DFT results

- NbMo [P2/m], (100) surface, 9.3 Å film: DFT-r2SCAN DOS within ~0.2 eV of EF 0.630 states/eV per atom
- Ta3CN2 [Amm2], (010) surface, 13.7 Å film: DFT-PBEsol DOS within ~0.2 eV of EF 0.376 states/eV per atom
- PdNb2S6 [#12], 2D slab, 1L: PBE+D3(BJ) DOS within ~0.2 eV of EF 0.167 states/eV per atom
- RuPd2NiGe2(100) surface [#129], slab thickness = 7.3 Å: DFT-PBE DOS within ~0.2 eV of EF 0.781 states/eV per atom
- Nb2Se3 [#11]: DFT-PBE DOS within ~0.2 eV of EF 0.493 states/eV per atom
- B2 YRh [Pm-3m], (110) surface, 4.8 Å film: rev-vdW-DF2 DOS within ~0.2 eV of EF 0.557 states/eV per atom
- BaFe2PAs(100) surface [#107], slab thickness = 7.7 Å: DFT-PBEsol (remark: doubtful) DOS within ~0.2 eV of EF 1.455 states/eV per atom
- Ti2AgCu(110) surface [#99], slab thickness = 8.9 Å: DFT-PBE DOS within ~0.2 eV of EF 0.883 states/eV per atom
- NiCu5 [#12]: optB88-vdW DOS within ~0.2 eV of EF 0.427 states/eV per atom
- Pt2B(10-10) surface [#194], slab thickness = 7.6 Å: DFT-PBE (remark: doubtful: the cells may differ in a second way, such as a distortion that only some of them made, so their differences needn't come from the stated change) DOS within ~0.2 eV of EF 0.442 states/eV per atom
- MgAl5, (010) film, about 7 Å thick ({110} on the underlying cubic axes), with Zn for the outermost Al: DFT-PBEsol (remark: doubtful) DOS within ~0.2 eV of EF 0.282 states/eV per atom
- Pd4Se(001) surface [#114], slab thickness = 11.3 Å: DFT-PBE DOS within ~0.2 eV of EF 0.634 states/eV per atom